Formula & Space group & System & Functional & Remark & Result & expt. \\
\hline
Ba₃Hg₂Cd₆Zn₄ & I4/mmm, tetragonal & - & DFT (PBEsol) & - & E_form -0.28 eV atom⁻¹ & - \\
Ca₂OsC & Immm, orthorhombic & - & r2SCAN+rVV10 & - & total magnetic moment per atom 0.00 μ_B/atom & - \\
KMnPdBr5 & P21/m & - & r2SCAN+U+rVV10 & - & crystal density 4.22 g/cc; formation energy ΔE_cp relative to the most competing phases 50 meV/atom & - \\
CeCrOsO₆ & P3̄1c, trigonal & - & r2SCAN+U & - & largest local moment 2.36 μ_B; spontaneous magnetization 0.00 T; FM stabilisation energy against the most favourable competing order -37 meV per magnetic atom & - \\
Fe2CuBe3 & P63/mmc & - & DFT (PBE) & - & volume per atom 9.5 A^3/atom & - \\
Tl₃TaS₄ & I4̄3m, cubic & - & r2SCAN meta-GGA & - & shear modulus G 6 GPa; elastic modulus (E) 17 GPa & - \\
ordered Mg₀.₅Cd₀.₅Se & Pmc2₁, orthorhombic & - & r2SCANh & - & E_form -1.16 eV atom⁻¹ & - \\
AgMnF₅ & C2/c, monoclinic & - & r2SCAN meta-GGA & the magnetic order is undecided & total magnetic moment per atom 0.00 μ_B/atom & - \\
wurtzite LaN & P63mc & - & DFT (PBE) & - & computed lowest direct bandgap 1.62 eV & - \\
Li₂CaC & P6/mmm, hexagonal & - & r2SCAN meta-GGA & - & crystal density 1.61 g/cc; cohesive energy per atom 2.90 eV atom⁻¹; density of states at the Fermi level 0.413 per eV per atom & - \\
RbAuO₂ & Cmcm, orthorhombic & - & DFT (PBE) & - & E_form -0.81 eV atom⁻¹ & - \\
Li₂CdSiS₄ & I4̄, tetragonal & - & HSE06 hybrid DFT & - & total magnetic moment per atom 0.00 μ_B/atom & - \\
KSrTaO₄ & Cmcm, orthorhombic & - & HSE06 hybrid DFT & - & volume per atom 15.0 A^3/atom & - \\
MgBe₄TeSe₄ & P2₁, monoclinic & - & HSEsol & - & E_form -0.91 eV atom⁻¹ & - \\
Pb₂PdF₆ & Cmce, orthorhombic & - & r2SCAN meta-GGA & - & computed VBM–CBM gap 1.78 eV & - \\
Hf₃B₈ & Fmmm, orthorhombic & - & r2SCAN meta-GGA & - & E_form -0.65 eV atom⁻¹ & - \\
LiCaAlF₆ & P31c, trigonal & - & HSE06 hybrid DFT & - & computed lowest direct bandgap 9.75 eV; crystal density 2.81 g/cc; formation energy ΔE_cp relative to the most competing phases 36 meV/atom & LiCaAlF6 (Li2ZrF6 type, P-31c): band gap 12.65 eV; LiCaAlF6 (trigonal, P-31c): density 2.99 g/cm³ (300 K) \\
RhTe₆Cl₃ & R3̄c, rhombohedral & - & r2SCAN+rVV10 & - & E_form -0.49 eV atom⁻¹ & - \\
antiperovskite Ho₃InN & - & - & r2SCAN meta-GGA & - & crystal density 9.59 g/cc; density of states at the Fermi level 0.37 per eV per atom & - \\
AsI₃ & P1̄, triclinic & - & r2SCAN+D4 & - & crystal density 4.69 g/cc; formation energy ΔE_cp relative to the most competing phases 15 meV/atom & AsI3 (hexagonal, R-3): density 4.73 g/cm³ (298 K) \\
Al3(BO3)2F3 & R32 & - & HSE06 hybrid DFT & - & computed VBM–CBM gap 7.63 eV & - \\
CaReSiO₅ & C2/c, monoclinic & - & r2SCAN meta-GGA & - & computed VBM–CBM gap 1.47 eV & - \\
PbMnO₃ & R3̄, rhombohedral & - & r2SCAN+U & - & largest local moment 2.60 μ_B; spontaneous magnetization 0.00 T; FM stabilisation energy against the most favourable competing order -2 meV per magnetic atom & - \\
Co(OH)₂ & Fdd2, orthorhombic & double counting: following, kelvin: 600 & PBEsol+DMFT at 600 K, paramagnetic & - & computed energy gap of the paramagnetic state from dynamical mean-field theory 4.3 eV; DMFT long-time local moment along one axis in the paramagnetic state, maximum over sites 2.9 μ_B; highest DMFT-calculated instantaneous local moment along the quantization axis 2.90 μ_B & - \\
Mn₂HfSb & I4/mmm, tetragonal & - & r2SCAN meta-GGA & - & volume per atom 18.5 A^3/atom & - \\
Rb₂FeO₃ & Cmcm, orthorhombic & double counting: following, kelvin: 600 & PBEsol+DMFT at 600 K & - & magnetic-ion PDOS normalized to the total DOS at the poorer DMFT gap edge (0 when the gap is absent or determined by a wide band) 37 % & - \\
MnV2O7 & P21/m & - & r2SCAN+U & the magnetic order is undecided & largest local moment 2.47 μ_B; spontaneous magnetization 0.31 T; FM stabilisation energy against the most favourable competing order 0.0 meV per magnetic atom & - \\
In₂Po₂Te & Cc, monoclinic & - & r2SCAN+rVV10 & - & computed VBM–CBM gap 0.42 eV & - \\
LiCa2FeN2 & I-42m & - & r2SCAN meta-GGA & - & spin polarisation of the current along its most favourable direction 0.0 %; largest altermagnetic band splitting 0.00 eV; average altermagnetic spin splitting 0.000 eV; E(lowest non-altermagnetic order) − E(lowest altermagnetic order) -7.0 meV per magnetic atom & - \\
Na₂ZnCo₂O₅ & C2/m, monoclinic & - & r2SCAN meta-GGA & - & E_form -1.56 eV atom⁻¹ & - \\
KDy(SO₄)₂ & P3̄m1, trigonal & - & r2SCAN meta-GGA & - & volume per atom 16.1 A^3/atom & - \\
CsYMgTe₃ & Cmcm, orthorhombic & - & r2SCAN meta-GGA & - & volume per atom 38.4 A^3/atom & - \\